DFT results

## interstitial H near the orthorhombic HfO₂(100)/amorphous SiO₂ interface, depth of 6.4 Å in amorphous SiO₂ from interface 1, 1 O neighbor(s) in charge state +1, 1 Si neighbor(s) in charge state -1
HSE06 hybrid DFT results
remark: one site in one model; shallow levels aren't counted; its depth differs with its charge
lowest-energy charge state with the Fermi level at the valence-band maximum of orthorhombic HfO₂: 1 e
thermodynamically stable charge state at EF = E_CBM of orthorhombic HfO₂: -1 e